[DFT (PBE)] Nb₂TaCO₂ (Cm), +1% [010] uniaxial strain: density of electronic states g(E) within roughly 0.2 eV on either side of the Fermi level = 0.519 states/eV per atom, strain energy = 1.051 meV/atom, uniaxial stress σ (positive in tension) = 3.208 GPa